First-principles data

DD-RSH-CAM gives the point defect W_i in monoclinic zirconium oxide (remark: a lower state may be missing; spin-orbit coupling matters here, and is left out; less sure for a partly filled d or f shell; this method missed its lab check) a (0/2−) transition level above the valence band of 5.64 eV and a (0/2−) transition level below the conduction band of 0.69 eV. HSE06 gives As on Si's site next to Ga on Si's site in α-quartz SiO2 (space group P3221) (in its lowest form at each charge) (remark: not checked against measurements) a (+/0) donor level above the valence band of 0.49 eV, a ∂(ε(+1/0) − E_VBM)/∂P of 20 meV/GPa and a pressure derivative of the (+1/0) level depth below the conduction-band minimum of 85 meV/GPa. r2SCAN predicts that B on C's site next to Si on C's site in 4H-SiC (space group P63mc) (in its lowest form at each charge) (remark: not checked against measurements) has a (0/−) acceptor level above the valence band of 1.16 eV, a ∂(ε(0/-1) − E_VBM)/∂P of 9 meV/GPa and a pressure derivative of the (0/-1) level depth below the conduction-band minimum of -7 meV/GPa. DD-r2SCAN predicts that Pt on Si's site next to interstitial F in diamond cubic Si (space group Fd-3m) (in its lowest form at each charge) has a (+/0) donor level above the valence band of 0.61 eV, a ∂(ε(+1/0) − E_VBM)/∂P of 26 meV/GPa and a pressure derivative of the (+1/0) level depth below the conduction-band minimum of -43 meV/GPa. r2SCAN with HSE06 band edges predicts that the point defect Pd_i in YAG (yttrium aluminium garnet) (space group Ia-3d) (remark: a lower state may be missing; less sure for a partly filled d or f shell; an unsure finite-size correction; the carriers may be the host's own; a charge may not be stable; the host's gap may be too narrow) has a (4+/3+) transition level above the valence band of 0.74 eV and a (4+/3+) transition level below the conduction band of 5.51 eV. HISS gives Ge_Al-V_N in aluminium nitride (net spin 0 μB at charge 0 and 1 μB at charge -1, in a metastable form at charge 0) (remark: one charge is never the lowest (negative U); this method missed its lab check) a (0/−) acceptor level above the valence band of 5.32 eV and a (0/−) acceptor level below the conduction band of 1.30 eV. r2SCAN with HSE06 band edges gives the point defect Ru_Al in gallium aluminum phosphide (GaAl3P4) (space group P-43m) (an ordered alloy) (remark: less sure for a partly filled d or f shell; a charge may not be stable) a (−/2−) double acceptor level above the valence band of 2.29 eV and a (−/2−) double acceptor level below the conduction band of 0.02 eV. G0W0 from r2SCAN + r2SCAN relaxation energies gives the point defect Nb_Zn in magnesium zinc oxide (MgZnO2) (space group Pmc21) (an ordered alloy) (remark: less sure for a partly filled d or f shell; an unsure finite-size correction; the host's gap may be too narrow; not converged with the cell's size; not checked against measurements) a (3+/2+) triple donor level above the valence band of 2.86 eV. r2SCAN+rVV10 with HSE06 band edges + a hydrogenic model with r2SCAN's band mass predicts that the point defect Sc_Ge in Ge4Se3S (space group P-1) (an ordered alloy, on the 2i site with 1 S + 2 Se neighbours at a mean 2.53 Å) (remark: less sure for a partly filled d or f shell; this method missed its lab check) has a (+/0) donor level above the valence band of 1.44 eV and a (+/0) donor level below the conduction band of 0.01 eV. HSE06 + a hydrogenic model with r2SCAN's band mass gives the point defect Y_Pb in rock-salt lead monoselenide (remark: spin-orbit coupling matters here, and is left out; this method missed its lab check) a (+/0) donor level above the valence band of 0.72 eV and a (+/0) donor level below the conduction band of 0.00 eV. r2SCAN+rVV10 on r2SCAN geometries gives an additional antimony atom in the amorphous Si3N4 matrix (mean over cells' lowest sites) (remark: not checked against measurements; a learned potential made the glass; charge or spin leaves the guest in some cells; the guest binds to a flaw of the glass in some cells) a (+/0) donor level above the valence band of 1.63 eV. DD-r2SCAN predicts that Hf on Si's site next to interstitial O in β-Si3N4 (space group P63/m) (net spin 1 μB at charge -1 and 0 μB at charge -2, in a metastable form at charge -2) (remark: one charge is never the lowest (negative U)) has a (−/2−) double acceptor level above the valence band of 2.90 eV and a (−/2−) double acceptor level below the conduction band of 4.05 eV. r2SCAN predicts that Li on Ga's site next to Sc on Ga's site in wurtzite GaN (space group P63mc) (net spin 2 μB at charge 0 and 1 μB at charge -1) (remark: the spin is unsure; this method missed its lab check) has a (0/−) acceptor level above the valence band of 0.26 eV and a (0/−) acceptor level below the conduction band of 2.10 eV. HSE06 gives Si on Sb's site next to a vacancy of Sb in zinc-blende GaSb (space group F-43m) (in its lowest form at each charge) (remark: not checked against measurements) a (2+/0) transition level above the valence band of 0.09 eV, a ∂(ε(+2/0) − E_VBM)/∂P of -133 meV/GPa and a pressure derivative of the (+2/0) level depth below the conduction-band minimum of 286 meV/GPa. DD-RSH-CAM gives the point defect Mo_Al in rhombohedral perovskite lanthanum aluminum oxide (remark: less sure for a partly filled d or f shell; r2SCAN misplaces the host's 4f levels; the host's gap may be too wide) a (0/−) acceptor level above the valence band of 6.13 eV and a (0/−) acceptor level below the conduction band of 0.29 eV. r2SCAN+rVV10 on r2SCAN geometries gives an additional tungsten atom in the amorphous Si3N4 matrix (mean over cells' lowest sites) (remark: not checked against measurements; a learned potential made the glass; the guest binds to a flaw of the glass in some cells) a (4+/3+) transition level above the valence band of 0.09 eV, a (3+/2+) triple donor level above the valence band of 0.49 eV, a (2+/+) double donor level above the valence band of 1.27 eV and a (+/0) donor level above the valence band of 1.44 eV.